DFT results

wurtzite GaN (space group No. 186), In at the Ga position neighboring Mn at the Ga position, charge -1, spin 5/2, about Cs symmetry, nucleus: Ga with 4 N at 1.90 to 1.97 Å, 3.17 Å from the atom with the most spin by r2SCAN on HSE06 geometries → quadrupole coupling eQVzz/h of ⁶⁹Ga -12.8 MHz, net spin on the atom (in its Voronoi cell) 0.008 electrons